First-principles data

Crystal  Space group  Functional  Hyperbolic bandwidth [eV]  Average imaginary part of the interband relative permittivity (800–2500 nm)
monoclinic MgRh  C2/m  r²SCAN  0.00  30
tetragonal Ca2FeAgN  P4/mmm  r²SCAN  0.00  10
tetragonal YNiRuGa2  I-4m2  r²SCAN  0.00  30
rhombohedral CaPd4ZnSb2  R-3m  r²SCAN  0.23  23